Simulation summary

Within r²SCAN, a Si dangling bond (backed by two Si and one O) near the interface of HfSiO4 on Si(001) (0.7 Å into the Si from interface 1, the upper (001) face of Si against HfSiO4, total charge +1, reaction: Si-H + H on an anion → bare Si + H2) (remark: one path at one site in one model; the reactants have a lower arrangement; the same calculation in HSE06 missed its lab check) is found to have an initial-state energy relative to the isolated neutral dangling bond, gas-phase H₂ and a hole at the Si valence-band maximum of -0.45 eV.